r2SCAN+U predicts that Ga2Ti3V2O12 in C2/m has a density of 3.90 g/cm³ and an energy above competing phases of 54 meV/atom.
r2SCAN meta-GGA predicts that Ti5B4C3 in R-3m has a density of 4.71 g/cm³, an energy above competing phases of 17 meV/atom, a cohesive energy of 6.95 eV/atom and a states at Fermi level of 0.13 per eV per atom.
r2SCAN+rVV10 gives WSeS (tungsten sulfide selenide) in Pm a density of 8.26 g/cm³, an energy above competing phases of 8 meV/atom and a cohesive energy of 5.46 eV/atom.
r2SCAN+U predicts that CaCo5O10 in Cc has a density of 4.40 g/cm³ and an energy above competing phases of 83 meV/atom.
r2SCAN meta-GGA predicts that Cs2CuCdInS4 in Cc has a density of 4.50 g/cm³, an energy above competing phases of 32 meV/atom and a cohesive energy of 3.28 eV/atom.
r2SCAN meta-GGA gives RaNiO3 in R-3m a density of 8.25 g/cm³, an energy above competing phases of 105 meV/atom and a cohesive energy of 4.72 eV/atom.
r2SCAN+D4 gives LiAgSe in P63/mmc a density of 5.63 g/cm³ and an energy above competing phases of 158 meV/atom.
r2SCAN+rVV10 predicts that Ca2PdV2O8 in P21/c has a density of 3.80 g/cm³, an energy above competing phases of 74 meV/atom and a cohesive energy of 5.79 eV/atom.
r2SCAN meta-GGA predicts that TiW3 in Immm has a density of 15.71 g/cm³, an energy above competing phases of 23 meV/atom, a cohesive energy of 7.20 eV/atom and a states at Fermi level of 0.74 per eV per atom.
r2SCAN meta-GGA gives CsHgAlTe3 in C2/c a density of 5.28 g/cm³, an energy above competing phases of 7 meV/atom and a cohesive energy of 2.67 eV/atom.
r2SCAN+rVV10 predicts that K2Sn2S3 in I213 has a density of 3.13 g/cm³, an energy above competing phases of 46 meV/atom and a cohesive energy of 3.49 eV/atom.
r2SCAN meta-GGA gives ScZr3Pd4Pt8 in I4/mmm a density of 14.86 g/cm³, an energy above competing phases of -23 meV/atom and a states at Fermi level of 0.13 per eV per atom.
r2SCAN meta-GGA gives AgNiCoO4 in Pbcm a density of 5.82 g/cm³, an energy above competing phases of -13 meV/atom and a cohesive energy of 4.34 eV/atom.
r2SCAN meta-GGA predicts that KAsP2O7 in P-1 has a density of 2.76 g/cm³, an energy above competing phases of 18 meV/atom and a cohesive energy of 4.88 eV/atom.
r2SCAN meta-GGA gives CsNa2Ge2Cl7 in Fmm2 a density of 2.81 g/cm³, an energy above competing phases of 11 meV/atom and a cohesive energy of 3.20 eV/atom.
r2SCAN meta-GGA predicts that LiAg2SbSeS3 in Pmn21 has a density of 4.44 g/cm³, an energy above competing phases of 27 meV/atom and a cohesive energy of 3.09 eV/atom.
r2SCAN+rVV10 predicts that Li3Ag3PbBr8 in R3m has a density of 5.42 g/cm³, an energy above competing phases of 35 meV/atom and a cohesive energy of 3.00 eV/atom.
r2SCAN+rVV10 gives TmCuZnS3 in R3m a density of 5.64 g/cm³ and an energy above competing phases of 8 meV/atom.
r2SCAN+rVV10 gives AlBP2 in I-42d a density of 2.65 g/cm³, an energy above competing phases of 174 meV/atom and a cohesive energy of 4.72 eV/atom.
r2SCAN meta-GGA predicts that La2TaVO8 in Cm has a density of 6.78 g/cm³, an energy above competing phases of 95 meV/atom and a cohesive energy of 6.91 eV/atom.
r2SCAN meta-GGA gives GaSi2P in I-42d a density of 3.26 g/cm³ and a cohesive energy of 3.96 eV/atom.
r2SCAN meta-GGA gives Zr2V3Al in P63/mmc a density of 5.72 g/cm³, an energy above competing phases of 50 meV/atom, a cohesive energy of 4.98 eV/atom and a states at Fermi level of 0.95 per eV per atom.
r2SCAN+rVV10 predicts that GaAs3 in Pm (without spin polarization) has a density of 5.14 g/cm³, a cohesive energy of 3.13 eV/atom and a states at Fermi level of 0.07 per eV per atom.
r2SCAN+U predicts that AlVO4 in P-1 has a density of 3.33 g/cm³ and an energy above competing phases of -32 meV/atom.